DFT results

1. clean Cu(100) surface, surface Cu atom (bonded to 8 Cu, and to O of the adsorbate; 0.1 Å above the adsorbate-free surface's top heavy atom) beside intact adsorbed EtOH, surface coverage 0.99 nm⁻²: r2SCAN ΔSCF on r2SCAN+rVV10 geometries core-level Cu 2p3/2 binding energy (from the Fermi level, calibrated to one measured line) 932.33 eV, core-level Cu 2p3/2 binding-energy shift (relative to the substrate's own line) -0.47 eV, initial-state part of the Cu 2p3/2 shift (relative to the substrate's own line) -0.66 eV, final-state (screening) part of the Cu 2p3/2 shift (relative to the substrate's own line) 0.19 eV